Simulation summary

Calculations on sulfur on the oxygen site in ZnO (zinc oxide) (neutral) with DFT (PBEsol) yield a S-Zn bond length (3 nearest Zn atoms) of 2.22 Å, a S–Zn bond-stretching force constant (3 nearest Zn neighbours) of 7.4 eV/Å², a S–Zn distance (4th nearest Zn atom) of 2.24 Å and a spring constant along the line from sulfur to the 4th closest zinc atom of 6.6 eV/Å².